formula; space group; system; functional; remark; result; expt.
hexagonal Gd6FeBi2 intermetallic; P-62m, hexagonal; -; DFT-r2SCAN; -; "calculated density 8.99 g cm⁻³; formation energy with respect to competing phases -13 meV atom⁻¹; atomisation energy per atom 4.26 eV per atom"; -
tetragonal ordered In0.5Al0.5Sb; I-42d, tetragonal; -; r²SCAN+rVV10; -; "calculated density 5.05 g cm⁻³; formation energy with respect to competing phases -2 meV atom⁻¹; atomisation energy per atom 3.22 eV per atom"; -
ZrCuGeAs; P4/nmm; -; DFT-r2SCAN; -; mean atomic volume 16.6 A^3/atom; -
hexagonal molybdenum dinitride; P-6m2, hexagonal; -; Boltzmann equation in r²SCAN; -; "relative coherence contribution to the lattice thermal conductivity at 300 K (BTE, r2SCAN) 0.01 %; lattice thermal conductivity anisotropy ratio κ_max/κ_min at 300 K (BTE, r2SCAN) 1.27; lattice thermal conductivity along the least conductive direction at 300 K (BTE, r2SCAN) 143.19 W/m-K; r2SCAN Boltzmann-equation mean phonon linewidth relative to frequency at 300 K 0.20 %; κl,avg at T = 300 K (r²SCAN) 155.8 W/m-K"; -
orthorhombic SrSc2Te4 (strontium scandium telluride); Pnma, orthorhombic; -; DFT-HSE06; -; computed band gap 1.14 eV; -
TcCuAl2; Fm-3m; -; DFT-r2SCAN; -; net spin moment 0.00 μB/atom; -
huebnerite manganese tungsten oxide; -; -; r²SCAN+U, with HSE06's ε∞; -; "highest zone-centre phonon wavenumber with the longitudinal-optical (LO) correction 887 cm^-1; refractive index for light polarised along the slowest principal axis 2.25"; -
monoclinic SrCaPd intermetallic; P21/c, monoclinic; -; DFT-r2SCAN; -; net spin moment 0.00 μB/atom; -
hexagonal Mg2RuGe (magnesium ruthenium germanide); P63/mmc, hexagonal; -; DFT-PBEsol; -; electrical resistivity of a square nanowire 8 nm wide at 300 K 34.8 μΩ·cm; -
ScZr2N3; I4/mmm; (001) surface; DFT-r2SCAN; -; surface energy σ 1.47 J m⁻²; -
hcp hafnium metal; P63/mmc, hexagonal; (11-23) facet; DFT-r2SCAN; -; electron work function 3.35 eV; Hf (P63/mmc): work function 3.53 eV (thermionic)
orthorhombic BaSnS3 (barium tin sulfide); Pnma, orthorhombic; temperature: 300; Boltzmann equation in PET-MAD, on a structure that the potential relaxed and DFT didn't; -; "relative coherence contribution to the lattice thermal conductivity at 300 K (BTE, machine-learned potential) 6.64 %; 4ph share of the total scattering rate of heat-carrying phonons at 300 K (phonon BTE with an ML potential) 5.2 %; Λ50 at 300 K (phonon BTE, MLIP) 28.1 nm; phonon thermal conductivity along a at 300 K from the BTE with MLIP force constants 2.03 W/m-K; MLIP-based phonon thermal conductivity in the b direction at 300 K from Boltzmann transport theory 3.54 W/m-K; lattice thermal conductivity along the c axis at 300 K (BTE, MLIP) 2.19 W/m-K"; -
cubic Sc3GaC (scandium gallium carbide); Pm-3m, cubic; -; r²SCAN, Reuss's bound at 300 K; -; r2SCAN Reuss-averaged bulk modulus at 300 K 103.9 GPa; -
hexagonal CaCd7O8 (calcium cadmium oxide); P-6m2, hexagonal; -; DFT-r2SCAN; -; "r2SCAN phonon thermal conductivity in the a direction at 300 K from Boltzmann transport theory 7.86 W/m-K; r2SCAN lattice thermal conductivity κL in the b direction at 300 K from the phonon Boltzmann equation 7.86 W/m-K; c-axis lattice thermal conductivity at 300 K from the Boltzmann transport equation with r2SCAN 17.93 W/m-K; thermal-conductivity-weighted median phonon mean free path at 300 K from r2SCAN BTE calculations 75.5 nm; isotope-pure κph at T = 300 K, averaged over directions (BTE, r2SCAN) 11.41 W/m-K; proportion of heat-carrying phonon scattering due to four-phonon interactions in an r2SCAN BTE calculation at 300 K 14.2 %"; -
hexagonal Sc6FeTe2 (scandium iron telluride); P-62m, hexagonal; -; r²SCAN, with independent particles; -; "k (film, λ = 365 nm) 1.95; film RI at 365 nm 2.36"; -
trigonal Ba5Cr5O14 (barium chromium oxide); P-3m1, trigonal; -; r²SCAN+U; -; mean atomic volume 14.2 A^3/atom; -
orthorhombic Tb4Ni3Rh intermetallic; Pmm2, orthorhombic; -; DFT-r2SCAN; -; B0 82 GPa; -
tetragonal CdIn2GeAs4; I-42m, tetragonal; -; DFT-HSE06; -; "HSE06 Fermi surface complexity factor for electrons 0.8; smallest principal electron effective mass (HSE06) 0.03 m_e; effective mass m* of electrons along the axis of largest mass from the HSE06 hybrid functional 0.04 m_e; HSE06 minimum direct CB1–CB2 splitting near the CBM 1.39 eV; assured electron complexity factor (HSE06) 0.8; assured conduction-band density of states effective mass at the HSE06 level 0.03 m_e"; -
orthorhombic ordered In0.5Al0.5N; Pna21, orthorhombic; -; DFT-HSE06; -; "computed minimum direct energy gap 2.82 eV; calculated density 5.58 g cm⁻³; formation energy with respect to competing phases 53 meV atom⁻¹"; In0.5Al0.5N (alloy, wurtzite, P63mc): optical gap 2.56 eV (film, sputtered on sapphire, degenerate n-type 10^20-10^21 cm-3, Burstein-Moss shifted)
alpha-gadolinium molybdate; -; (021) facet; r²SCAN+U; perhaps lowered by a distortion; surface energy σ 0.58 J m⁻²; -
monoclinic LaGaTe2 (lanthanum gallium telluride); P21/m, monoclinic; -; HSEsol; -; mean atomic volume 28.5 A^3/atom; -
Ba(BrO3)2; Fdd2; -; r²SCANh; -; "ε_inf 2.70; wavenumber of the lowest optical phonon at the Γ point 7 cm^-1; highest zone-centre phonon wavenumber with the longitudinal-optical (LO) correction 897 cm^-1"; -
CuCr2O4; I41/amd; double counting: fixed, bands: pbesol, kelvin: 600; PBEsol+DMFT at 600 K with a fixed double counting; -; magnetic-ion character at the poorer band edge in DMFT, set to 0 if gapless or if a wide band determines the gap 16 %; -
orthorhombic Mg5In2 intermetallic; Ibam, orthorhombic; -; DFT-r2SCAN; -; "phonon-limited resistivity at 300 K along the most conductive direction (r2SCAN) 14.02 μΩ·cm; resistivity anisotropy ρ_max/ρ_min (r2SCAN) 1.19; phonon contribution to the resistivity at 77 K (Ziman formula, r2SCAN meta-GGA) 2.80 μΩ·cm; temperature coefficient of the phonon-limited resistivity at 300 K in r2SCAN 0.355 % per K; electron transport lifetime τtr at 300 K (Drude model, r2SCAN) 11.4 fs; ħω_p (r²SCAN) 5.27 eV"; -
orthorhombic Sc3SiS2; Immm, orthorhombic; -; DFT-r2SCAN; -; B0 94 GPa; -
tetragonal Mg2RhAl4Ge2 (magnesium rhodium aluminum germanide); I4/mmm, tetragonal; -; DFT-r2SCAN; -; phonon-limited resistivity at 300 K along the most conductive direction (r2SCAN) 21.87 μΩ·cm; -
ZrGe2; Cmcm; -; DFT-r2SCAN; -; "λ⟨ω²⟩ (r2SCAN, with any SOC correction) 135 meV²; α²F-weighted log-average phonon energy from r2SCAN, including any correction for SOC 19.5 meV"; -
tetragonal Sc2Rh3Au3 intermetallic; P4mm, tetragonal; -; DFT-r2SCAN; -; computed band gap 0.00 eV; -
hexagonal LiSnP (lithium tin phosphide); P63mc, hexagonal; -; DFT-r2SCAN; -; net spin moment 0.00 μB/atom; -
orthorhombic cobalt phosphoselenide; Pbca, orthorhombic; -; DFT-HSE06; -; "min[E_CB2(k) − E_CB1(k)] for k near the CBM (HSE06, up to 5 eV) 0.16 eV; averaged effective mass of the heavier carrier type with the HSE06 hybrid functional 1.10 m_e"; -
rhombohedral NiPtF6 (nickel platinum fluoride); R-3, rhombohedral; -; DFT-r2SCAN; -; ΔEf -1.83 eV per atom; -
trigonal Sb3Te2; P-3m1, trigonal; gap: HSE06, wavelength: 193, period: 100, width: 30, height: 150; Meep, on r²SCAN+rVV10; -; "WGP extinction ratio at 193 nm 10.6 dB; WGP transmission T (λ = 193 nm) 23 %"; -